Calculated properties

When the Mn-Fe-Co compound MnFeCo2 [P4/mmm, tetragonal] is calculated with r2SCAN meta-GGA, the ferromagnetic stabilization energy relative to the lowest competing magnetic order is 191.1 meV per magnetic atom. We ran r2SCAN meta-GGA on the Nb-Rh-Al compound NbRh3Al2 [P-3m1, trigonal] (remark: the magnetic order is undecided) and found that its ferromagnetic stabilization energy relative to the lowest competing magnetic order is 0.0 meV per magnetic atom.